formula  symmetry  case  functional  remark  net moment [μB per atom]  experiment
α-nickel molybdate  C2/m  +2.4% biaxial strain in the (100) plane, other dimensions held  BLYP  -  0.33  -
CoNiPt2  P-6m2  -  AM05  -  0.82  -
Co3Rh2PtNi2  Cm  -  DFT-r2SCAN  -  1.22  -
CoFe7  Fm-3m  -  r2SCAN+rVV10  -  2.67  -
MnSnCl6  P312  on the lattice of MgSnCl6  N12-SX  -  0.62  -
MnPtS2  R-3m  spins alternating (0001) planes  mBEEF  -  0.00  -
B2 NiMn  Pm-3m  +1% uniaxial strain along [001]  DFT-HSE06  -  2.50  -
AlCo3Ag  R3m  -  BEEF-vdW  -  0.86  -
Nb4W5Co  P4/mmm  -  WC  -  0.15  -
TiMoFe2As4  Pm  -  DFT-HSE06  -  0.75  -
MnIr2Zn  R-3m  -  DFT-PBEsol  -  0.00  -
MnRh5  Cmmm  -  DFT-r2SCAN  -  0.33  -
BaSrFe2O6  P4/mmm  spins up-up-down  DFT-r2SCAN  doubtful  0.27  -
PtAu2Fe4  Cmmm  -  DFT-PBEsol  -  1.62  -
Cr3Pt2Pd5  P4/mmm  -  DFT-PBEsol  -  0.17  -
BaMn2Pb2  I4/mmm  -  DFT-r2SCAN  -  0.00  -
CaInVF6  P312  -  TASK  -  0.22  -
Co2B (dicobalt boride)  I4/mcm  +1% uniaxial strain along [110], other dimensions held  DFT-r2SCAN  -  0.90  unstrained Co2B (I4/mcm): saturation moment per atom = 0.507 μB (printed per 3d atom)
VReFe4  F-43m  +2% biaxial strain in the (001) plane, other dimensions held  DFT-r2SCAN  doubtful  1.66  -
Fe3Ge2  R-3m  spins up-up-down  DFT-r2SCAN  -  0.54  Fe1.5Ge (alloy, Ni2In type, P63/mmc): saturation moment per atom = 0.84 μB
V5MnCo4  P4/mmm  -  DFT-PBEsol  -  0.71  -
wolframite nickel tungstate  -  -2% biaxial strain in the (010) plane  DFT-PBEsol  -  0.33  -
Fe7InCN  P42/mmc  -  DFT-HSE06  -  1.87  -
YCr4C4  I4/m  -  DFT-PBEsol  doubtful  0.03  -